* CaAl2Si2 (space group P63/mmc), neutral aluminum self-interstitial (Al_i), supercell size: 30 atoms: DFT-PBEsol density of states within about 0.4 eV of the Fermi energy 0.236 states/eV per atom
* ZrAg2 (space group I4/mmm), tantalum on the zirconium site (Ta_Zr), substituted fraction x = 1/9: DFT-r2SCAN density of states within about 0.4 eV of the Fermi energy 0.510 states/eV per atom
* TiPt2Se3Te3 (space group P3m1), I substituting for Te (site 1 of 3), 1 in 12: r2SCAN+D3(BJ) density of states within about 0.4 eV of the Fermi energy 0.388 states/eV per atom, spin polarisation in the vicinity of the Fermi level 32.01 %, M_tot per cell 1.499 Bohr magnetons
* Y3Sc5N8 (space group Cm), neutral nitrogen vacancy (V_N) (site 5 of 8), supercell size: 32 atoms: DFT-PBEsol density of states within about 0.4 eV of the Fermi energy 0.165 states/eV per atom
* Mg4CuGa (space group I422), indium on the magnesium site (In_Mg), substituted fraction x = 1/16: TM density of states within about 0.4 eV of the Fermi energy 0.377 states/eV per atom
* A15 V3Ge (space group Pm-3n), ruthenium on the germanium site (Ru_Ge), substituted fraction x = 1/8: DFT-HSE06 density of states within about 0.4 eV of the Fermi energy 0.747 states/eV per atom
* Ba2UCoS6 (space group Fm-3m): DFT-r2SCAN density of states within about 0.4 eV of the Fermi energy 0.209 states/eV per atom, spin polarisation in the vicinity of the Fermi level 55.14 %, highest spin moment of any atom 1.220 Bohr magnetons
* Ge6Si5C3 (space group Cm), N substituting for C (next to 4 Ge), 1 in 6: BEEF-vdW density of states within about 0.4 eV of the Fermi energy 0.104 states/eV per atom
* Hf3PtS4Te4 (space group P2/m), neutral sulfur self-interstitial (S_i), supercell size: 24 atoms: r2SCAN+D3(BJ) density of states within about 0.4 eV of the Fermi energy 0.237 states/eV per atom
* La3Ga4Cl (space group I4/mcm): AM05 density of states within about 0.4 eV of the Fermi energy 0.416 states/eV per atom
* L10 CoPt (space group P4/mmm), aluminum on the cobalt site (Al_Co), substituted fraction x = 1/16: DFT-HSE06 (remark: doubtful: the cell isn't fully relaxed) density of states within about 0.4 eV of the Fermi energy 0.270 states/eV per atom, spin polarisation in the vicinity of the Fermi level -30.14 %, M_tot per cell 39.13 Bohr magnetons, highest spin moment of any atom 2.506 Bohr magnetons
* Ta2V3W (space group R-3m), neutral tantalum-on-tungsten antisite (Ta_W), supercell size: 24 atoms: HISS+SOC density of states within about 0.4 eV of the Fermi energy 0.506 states/eV per atom
* WAl5 (space group P6322), mercury on the aluminum site (Hg_Al) (site 1 of 3), substituted fraction x = 1/30: MS-B86bl density of states within about 0.4 eV of the Fermi energy 0.208 states/eV per atom
* Hf3Zr3CoSb2 (space group P-62m), neutral antimony vacancy (V_Sb), supercell size: 27 atoms: DFT-r2SCAN density of states within about 0.4 eV of the Fermi energy 0.885 states/eV per atom
* La4PS3 (space group I4/mmm): DFT-PBEsol density of states within about 0.4 eV of the Fermi energy 0.476 states/eV per atom, Hill shear modulus 46.42 GPa, Young's modulus E in the Hill approximation 118.3 GPa, elastic stiffness constant C11 212.9 GPa, elastic stiffness constant C12 24.43 GPa, elastic stiffness constant C13 24.57 GPa
* Ca2Pt3CuAl4 (space group C222), cadmium on the aluminum site (Cd_Al) (site 1 of 3), substituted fraction x = 1/12: r2SCAN+rVV10 density of states within about 0.4 eV of the Fermi energy 0.440 states/eV per atom
* Ti5Ga2Sn (space group Fmmm): DFT-HSE06 density of states within about 0.4 eV of the Fermi energy 0.689 states/eV per atom
* CaZn11 (space group I41/amd), silver on the zinc site (Ag_Zn) (site 1 of 3), substituted fraction x = 1/22: DFT-PBEsol density of states within about 0.4 eV of the Fermi energy 0.205 states/eV per atom
* Ca4Au3Sb (space group I4/mmm): DFT-r2SCAN (remark: doubtful) density of states within about 0.4 eV of the Fermi energy 0.425 states/eV per atom
* Sc5Sn3 (space group P63/mcm), gallium on the tin site (Ga_Sn), substituted fraction x = 1/12: DFT-PBEsol density of states within about 0.4 eV of the Fermi energy 0.764 states/eV per atom
* Zr3Ru4Ga (space group R-3m), tin on the gallium site (Sn_Ga), substituted fraction x = 1/4: r2SCAN+SOC density of states within about 0.4 eV of the Fermi energy 0.356 states/eV per atom
* HfFe2B2 (space group I4/mmm), neutral B vacancy, 40-atom cell: vdW-DF2 density of states within about 0.4 eV of the Fermi energy 0.630 states/eV per atom, spin polarisation in the vicinity of the Fermi level 6.91 %, M_tot per cell 0.921 Bohr magnetons, highest spin moment of any atom 1.650 Bohr magnetons
* Ag14GaGe (space group Amm2), neutral nitrogen at an interstitial site (N_i), supercell size: 32 atoms: r2SCAN+SOC density of states within about 0.4 eV of the Fermi energy 0.262 states/eV per atom
* LaNiGeN (space group P4/nmm), neutral Ni-on-Ge antisite, 32-atom cell: DFT-HSE06 density of states within about 0.4 eV of the Fermi energy 0.318 states/eV per atom
* CrV2WN4 (space group P-6m2), sulfur on the nitrogen site (S_N) (next to 3 V and 3 W), substituted fraction x = 1/16: rMS-RPBEl density of states within about 0.4 eV of the Fermi energy 0.539 states/eV per atom
* Hf2TiSe4Te2, neutral selenium vacancy (V_Se) (site 2 of 4) in a sheet, supercell size: 27 atoms: DFT-HSE06 density of states within about 0.4 eV of the Fermi energy 0.359 states/eV per atom
* Pd7CuAs2 (space group I4/mmm), lead on the arsenic site (Pb_As), substituted fraction x = 1/6: DFT-PBEsol (remark: doubtful: it relaxed to a cell whose proportions differ from the given one's by over 8%) density of states within about 0.4 eV of the Fermi energy 0.494 states/eV per atom
* Sc4PAsSb2 (space group P2/m), tin on the arsenic site (Sn_As), substituted fraction x = 1/4: DFT-PBEsol density of states within about 0.4 eV of the Fermi energy 0.291 states/eV per atom
* Ba8RhAu4 (space group R-3m), neutral gold vacancy (V_Au) (site 1 of 2), supercell size: 26 atoms: DFT-r2SCAN density of states within about 0.4 eV of the Fermi energy 0.759 states/eV per atom
* GeSiC (space group Cm), B substituting for C (site 1 of 2), 1 in 12: GFN1-xTB (tight binding) density of states within about 0.4 eV of the Fermi energy 0.104 states/eV per atom
* TiNiCu4Al2 (space group Pmmm), +1% biaxial strain in the (010) plane, {100} in the parent tetragonal cell: WC density of states within about 0.4 eV of the Fermi energy 0.578 states/eV per atom
* Ru2Cu7Al3 (space group P3m1), zinc on the copper site (Zn_Cu) (next to 4 Al and 10 Cu), 3.57% Zn doping: DFT-PBEsol density of states within about 0.4 eV of the Fermi energy 0.508 states/eV per atom